We ran r²SCAN on r²SCAN+rVV10 geometries on an F atom (bonded to Hf; one of 4 alike) of intact adsorbed HfF4 on SiO2 (amorphous, 4.1 surface F per nm²) (coverage 0.69 per nm²) (remark: one small patch, and a learned potential made the glass; the surface is metastable, as it has a lower form) and found that its Bader effective charge of fluorine in the ground state is -0.72 e, its q_Bader(F) with the core hole (hole charge included) is 0.02 e, its core-hole-induced increase in the adsorbate's Bader electron count (overestimates CT) is 0.10 and its spread of the F 1s initial-state shifts across like atoms (highest minus lowest) is 0.08 eV.